{"compound": "CaMgAl₄", "space_group": "#216", "method": "r2SCAN", "solar absorptance αs (flat surface) [%]": 25, "quasi-static Q_LSPR (−ε1/ε2) at 633 nm": 0.36, "reflectance R at λ = 633 nm [%]": 64, "luminous transmittance in daylight (10 nm film) [%]": 15, "polarization-dependent reflectance difference (633 nm) [points]": 0, "intermediate principal plasma energy normalized to the largest": 1}
{"compound": "PdCuSn₂", "space_group": "#164", "method": "r2SCAN", "modulus of rigidity (G) [GPa]": 35.4, "E-modulus [GPa]": 95.4}
{"compound": "TlCrS₂", "space_group": "#166", "method": "r2SCAN+rVV10", "remark": "the magnetic order is undecided", "magnetic moment [Bohr magnetons per atom]": 0.75, "lab value": "TlCrS2 (phase not stated): saturation moment per atom 0.497 μB (powder, 3 K)"}
{"compound": "Li₂In₃", "space_group": "#83", "method": "r2SCAN", "calculated bandgap [eV]": 0.00}